DFT results

With DFT-PBEsol, we obtain for IrOY₃ in Cmcm an electronic DOS in a window of about ±0.2 eV centered on the Fermi energy of 0.674 states/eV per atom, a Voigt–Reuss–Hill shear modulus of 41.91 GPa, a Hill-averaged Young's modulus of 111.1 GPa, a Poisson's ratio ν_H in the Hill approximation of 0.326, a longitudinal wave velocity of the polycrystalline aggregate of 4.491 km/s and a polycrystalline transverse sound velocity of 2.285 km/s. Calculations on F₆NaRe(001) surface in Fm-3m (8.4-Å-thick slab) with DFT (LDA) yield an electronic DOS in a window of about ±0.2 eV centered on the Fermi energy of 0.929 states/eV per atom, a spin polarization near the Fermi level of 100 % and a largest local magnetic moment (spin contribution) of 1.431 μ_B. With DFT-PBEsol, we obtain for AlAuCa(100) surface in P4/nmm (19.3-Å-thick slab) an electronic DOS in a window of about ±0.2 eV centered on the Fermi energy of 0.518 states/eV per atom. With DFT-PBEsol, we obtain for Al₂MoTi₃(10-10) surface in P-3m1 (11.6-Å-thick slab) an electronic DOS in a window of about ±0.2 eV centered on the Fermi energy of 0.753 states/eV per atom. Calculations on Cu₂NiTi(010) surface in P2₁/m (5.6-Å-thick slab) with DFT-HSE06 yield an electronic DOS in a window of about ±0.2 eV centered on the Fermi energy of 0.529 states/eV per atom. Calculations on the (10-11) surface of Ta5Ni8 in R-3m (8.1 Å film) with vdW-DF3-opt2 yield an electronic DOS in a window of about ±0.2 eV centered on the Fermi energy of 1.080 states/eV per atom. With DFT-r2SCAN, we obtain for Au₅Cu₄(001) surface in I4/mmm (7.3-Å-thick slab) (remark: doubtful) an electronic DOS in a window of about ±0.2 eV centered on the Fermi energy of 0.248 states/eV per atom. With DFT-HSE06, we obtain for HfPt2Si2 in I4/mmm an electronic DOS in a window of about ±0.2 eV centered on the Fermi energy of 0.411 states/eV per atom. Calculations on a film, in (100) orientation, of PSiTa (~8 Å thick, indexed on the ordered crystal's axes, outermost Ta replaced by W) with DFT-PBEsol yield an electronic DOS in a window of about ±0.2 eV centered on the Fermi energy of 0.226 states/eV per atom. Calculations on AgPd₈Zn₂(001) surface in Immm (11.9-Å-thick slab) with r²SCAN+SOC yield an electronic DOS in a window of about ±0.2 eV centered on the Fermi energy of 0.867 states/eV per atom. With HSE03, we obtain for Mo₂Nb₂Zr(001) surface in Cmcm (4.7-Å-thick slab) an electronic DOS in a window of about ±0.2 eV centered on the Fermi energy of 0.968 states/eV per atom. With DFT (LDA), we obtain for CuGa₃La(100) surface in I4mm (4.2-Å-thick slab) (remark: doubtful) an electronic DOS in a window of about ±0.2 eV centered on the Fermi energy of 0.432 states/eV per atom. Calculations on GaO₂V(11-20) surface in R-3m (6.9-Å-thick slab) with DFT-PBEsol yield an electronic DOS in a window of about ±0.2 eV centered on the Fermi energy of 0.571 states/eV per atom. Calculations on InTa₃(110) surface in P4/mmm (7.2-Å-thick slab) with DFT (LDA) yield an electronic DOS in a window of about ±0.2 eV centered on the Fermi energy of 1.030 states/eV per atom. With r²SCAN+SOC, we obtain for Ir₃Si in I4/mcm an electronic DOS in a window of about ±0.2 eV centered on the Fermi energy of 0.547 states/eV per atom. Calculations on Co₂CrGe Heusler alloy(110) surface (8.0-Å-thick slab) with DFT-HSE06 yield an electronic DOS in a window of about ±0.2 eV centered on the Fermi energy of 0.174 states/eV per atom, a spin polarization near the Fermi level of 79.59 % and a largest local magnetic moment (spin contribution) of 3.333 μ_B. With OFR2, we obtain for a (10-10) film of Cu7Zn2 (about 12 Å thick, with Ag for the outermost Cu) an electronic DOS in a window of about ±0.2 eV centered on the Fermi energy of 0.355 states/eV per atom. With DFT-HSE06, we obtain for BiScSe(110) surface in P4/nmm (5.4-Å-thick slab) (remark: doubtful) an electronic DOS in a window of about ±0.2 eV centered on the Fermi energy of 0.416 states/eV per atom. With TM, we obtain for In₂Nb₅ in C2/m an electronic DOS in a window of about ±0.2 eV centered on the Fermi energy of 0.909 states/eV per atom. With DFT-PBEsol, we obtain for MgTiZr₂(110) surface in P4/mmm (8.5-Å-thick slab) an electronic DOS in a window of about ±0.2 eV centered on the Fermi energy of 1.277 states/eV per atom. With r²SCAN+rVV10, we obtain for the (010) surface of ZrCuGa in Pnma (4.1 Å film) an electronic DOS in a window of about ±0.2 eV centered on the Fermi energy of 0.815 states/eV per atom. Calculations on a film, in (100) orientation, of LaPdSb₂ (slab thickness of about 9 Å) with DFT-r2SCAN yield an electronic DOS in a window of about ±0.2 eV centered on the Fermi energy of 0.671 states/eV per atom. With DFT-PBEsol, we obtain for CuPd₂Pt₃(10-10) surface in P-3m1 (7.1-Å-thick slab) an electronic DOS in a window of about ±0.2 eV centered on the Fermi energy of 1.541 states/eV per atom. Calculations on a film, in (100) orientation, of IrLaSn₃ (~10 Å thick, indexed on the ordered crystal's axes, outermost Sn replaced by Al) with DFT-HSE06 yield an electronic DOS in a window of about ±0.2 eV centered on the Fermi energy of 0.416 states/eV per atom.